{"formula": "Mg4SSeTe2", "sg": "Amm2", "xc": "HSE06", "electron effective mass [m0]": 0.25}
{"formula": "IrBiP", "sg": "P21/c", "xc": "MS2", "remark": "doubtful: it includes the strain energy of another functional's geometry", "heat of formation [eV atom⁻¹]": -0.33}
{"formula": "MgMo2O4", "sg": "Fd-3m", "case": "at 12 GPa", "xc": "r²SCAN", "lowest optical phonon frequency at Γ (imaginary shown as negative) [1/cm]": -544.0}
{"formula": "HfTe2", "sg": "P-3m1", "case": "at 1 GPa", "xc": "optB88-vdW", "remark": "without LO-TO splitting", "maximum zone-center phonon frequency (no LO-TO splitting) [1/cm]": 182}